Calculated properties

zinc-blende copper(I) bromide | PET-OMat, Reuss's bound at 300 K, on a structure that the potential relaxed and DFT didn't | incompressibility: 43 GPa [lab value: bulk modulus = 39 GPa (zincblende)]
HT-LCO | B3LYP, Reuss's bound, as under hydrostatic pressure | incompressibility: 152 GPa [lab value: bulk modulus = 149 GPa]